Simulation summary

α-cristobalite SiO₂(101) slab bearing 4.9 single silanols (≡Si-OH) per square nanometer of surface, band of the Si-O stretch of O bonded to La and Si (mixed with the antisymmetric Si-O stretch of O bonded to La and two Si; one mode per cell) at the reacting site before the step La-O-H* + Hf(NMe2)4 → La-O-Hf(NMe2)3* + HNMe2 (earlier: LaCp3 binds at O-H and loses Cp as CpH, then H2O replaces the grafted group's Cp with OH, releasing CpH (twice)), supercell cross-section 1.6 nm² by rev-vdW-DF2 (remark: not checked against measurements; other bonds also changed, which the equation doesn't show) -> infrared intensity (per cell, field normal to the surface) 48 km/mol